{"compound": "Cr3HfV2Te6", "space_group": "P-31m", "method": "r²SCAN", "anisotropy field μ0H_A (self-consistent r2SCAN) [T]": -7.2, "magnetic hardness parameter κ (self-consistent r2SCAN)": 0.00, "theoretical maximum BH product from self-consistent r2SCAN calculations [kJ/m³]": 0, "magnetization μ_0M (r2SCAN) [T]": 0.33}
{"compound": "MnPo2", "space_group": "P-3m1", "method": "r²SCAN", "anisotropy field μ0H_A (self-consistent r2SCAN) [T]": 93.4, "magnetic hardness parameter κ (self-consistent r2SCAN)": 10.47, "theoretical maximum BH product from self-consistent r2SCAN calculations [kJ/m³]": 36, "magnetization μ_0M (r2SCAN) [T]": 0.43}
{"compound": "Fe5CoP3", "space_group": "Amm2", "method": "r²SCAN", "anisotropy field μ0H_A (self-consistent r2SCAN) [T]": 1.8, "magnetic hardness parameter κ (self-consistent r2SCAN)": 0.96, "theoretical maximum BH product from self-consistent r2SCAN calculations [kJ/m³]": 202, "magnetization μ_0M (r2SCAN) [T]": 1.01}
{"compound": "V2MnBiPo2", "space_group": "P-3m1", "method": "r²SCAN", "anisotropy field μ0H_A (self-consistent r2SCAN) [T]": -38.5, "magnetic hardness parameter κ (self-consistent r2SCAN)": 0.00, "theoretical maximum BH product from self-consistent r2SCAN calculations [kJ/m³]": 0, "magnetization μ_0M (r2SCAN) [T]": 0.32}
{"compound": "Fe6C", "space_group": "P-31m", "method": "r²SCAN", "anisotropy field μ0H_A (self-consistent r2SCAN) [T]": 3.8, "magnetic hardness parameter κ (self-consistent r2SCAN)": 0.90, "theoretical maximum BH product from self-consistent r2SCAN calculations [kJ/m³]": 1077, "magnetization μ_0M (r2SCAN) [T]": 2.33}
{"compound": "Y2Fe3Ir", "space_group": "R-3m", "method": "r²SCAN", "anisotropy field μ0H_A (self-consistent r2SCAN) [T]": -3.4, "magnetic hardness parameter κ (self-consistent r2SCAN)": 0.00, "theoretical maximum BH product from self-consistent r2SCAN calculations [kJ/m³]": 0, "magnetization μ_0M (r2SCAN) [T]": 0.77}
{"compound": "Y2W2Fe3Co12", "space_group": "R-3m", "method": "r²SCAN", "anisotropy field μ0H_A (self-consistent r2SCAN) [T]": 2.4, "magnetic hardness parameter κ (self-consistent r2SCAN)": 1.00, "theoretical maximum BH product from self-consistent r2SCAN calculations [kJ/m³]": 275, "magnetization μ_0M (r2SCAN) [T]": 1.18}